* Nb2MoReSeS7, sheet, +1.5% biaxial strain in its plane: DFT (PBEsol) mean distance to the nearest neighbour 2.420 Å, height between the outermost atoms 3.290 Å, shortest distance from Re to its first shell of neighbours 2.360 Å, longest distance from Re to its first shell of neighbours 2.489 Å